## V_O near the a-SiO2/β-Ga2O3(-201) interface, 1.0 Å into the β-Ga2O3 from interface 1, at a site bonded to 3 Ga + 1 Si
HISS results
remark: one site in one model; not converged with the cell's size; the same calculation in HSE06 missed its lab check
ε(+2/0) above the β-Ga2O3 valence band maximum: 4.45 eV

## interstitial O near the interface of amorphous Al2O3 on β-Ga2O3(-201), 0.7 Å into the β-Ga2O3 from interface 1, bonded to 1 Al + 1 Ga + 1 O at charge +1, bonded to 3 Al at charge -2
DFT (r2SCAN) results
remark: one site in one model; the same calculation in HSE06 missed its lab check
ε(+1/0) above the β-Ga2O3 valence band maximum: 0.49 eV